- Ni3Pt3Al2 (Pmmm): r2SCAN meta-GGA Ni 3d partial density of states at the Fermi level per eV per Ni atom 0.64, Pt 5d partial density of states at the Fermi level per eV per Pt atom 0.27, Al 3p partial density of states at the Fermi level per eV per Al atom 0.12
- half-Heusler HoPtBi: r2SCAN meta-GGA Ho 5d partial density of states at the Fermi level per eV per Ho atom 0.030, Pt 5d partial density of states at the Fermi level per eV per Pt atom 0.001, Bi 6s partial density of states at the Fermi level per eV per Bi atom 0.002, Bi 6p partial density of states at the Fermi level per eV per Bi atom 0.008